crystal  space group  case  functional  remark  net magnetic moment [μB per atom]
TiTa3O8  #10  -  PW91  -  0.05
KFeSe2  C2/c  (001) surface, 5.2 Å film  GGA-PBE  not the ground state  0.72
TiMo2IrO8  #10  -  GGA-PBE  doubtful  0.24
TaMn2Al  #225  -  GGA-PBEsol  -  0.50
(100) ZrCoH3 surface  #63  3.5 Å film  GGA-PBE  -  0.25
VO2  -  film, in (100) orientation,, about 11 Å thick, with S for the outermost O  GGA-PBE  -  0.32
PdNi  R-3m  (10-10) surface, 5.4 Å film  GGA-PBEsol  -  0.59
(110) L10 CoPt surface  -  11.3 Å film  GGA-PBEsol  -  1.13
Ge2MnTe4  #160  freestanding sheet, 2 layers  rev-vdW-DF2  -  0.44
rock-salt MnO  Fm-3m  (001) surface, 4.3 Å film  GGA-PBEsol  not the ground state  2.38
CrAu3  #221  -  LDA  -  1.11
MnGa  -  film, in (101) orientation,, about 9 Å thick ({111} on the underlying cubic axes), with Al for the outermost Ga  GGA-PBEsol  -  1.36
(100) La2NiS4 surface  #139  7.0 Å film  PW91  -  0.11
(010) Fe2Co2PtNi surface  #38  5.5 Å film  GGA-PBEsol  -  1.79
FeNi2Pt  #123  -  GGA-PBEsol  -  1.20
NiCu  C2/m  (110) surface, 9.5 Å film  WC  -  0.19